Computed values

At the r2SCAN meta-GGA level, Zr2Ti5Ni2Al in P4/mbm shows a volume of 17 Å³ per atom.